compound	symmetry	method	result
ScZr2Ge2	P4/mbm	the learned potential PET-MAD, at its own relaxed structure and not DFT's	volume after relaxation with a machine learning potential 19.60 Å³ per atom; E_f (MLIP energies, MLIP-relaxed geometries) -0.888 eV atom⁻¹; energy relative to competing phases from a machine-learning potential at its own optimized geometries 30 meV/atom
MgH2P2O5	I41, tetragonal	PBE	theoretical density 0.88 g/cm^3; decomposition energy (negative if stable) 37 meV/atom; atomisation energy per atom 4.68 eV atom⁻¹